{"compound": "clean Cu(110)", "system": "ordered monolayer of the thiol C12H26S (R-SH → RS* + ½ H2, R = dodecyl), molecular coverage 3.72 nm⁻², 1 per periodic cell", "method": "rev-vdW-DF2", "remark": "not checked against measurements", "work function of the uncoated surface [eV]": 4.73}
{"compound": "clean Al(111)", "system": "ordered monolayer of the phosphonic acid C11H25O4P (R-PO(OH)2 → RPO3H* + ½ H2, R = 11-hydroxyundecyl), molecular coverage 3.63 nm⁻², 1 per periodic cell", "method": "BEEF-vdW on rev-vdW-DF2 geometries", "remark": "not checked against measurements", "work function of the uncoated surface [eV]": 4.29}
{"compound": "bare θ-TaN(0001), ending in Ta", "system": "ordered monolayer of the carboxylic acid C13H26O2 (R-COOH → RCOO* + ½ H2, R = dodecyl), molecular coverage 5.38 nm⁻², 2 per periodic cell", "method": "r²SCAN+rVV10 on rev-vdW-DF2 geometries", "remark": "not checked against measurements", "work function of the uncoated surface [eV]": 5.24}
{"compound": "bare RuO2(110)", "system": "ordered monolayer of the thiol C4H10S (R-SH → RS* + H*, R = butyl, H* on a surface anion), 3.4 molecules per nm², 2 per cell", "method": "optB88-vdW on rev-vdW-DF2 geometries", "remark": "not checked against measurements; r2SCAN+rVV10's magnetism here may be an artefact; noisy by about 0.05 eV", "work function of the uncoated surface [eV]": 5.75}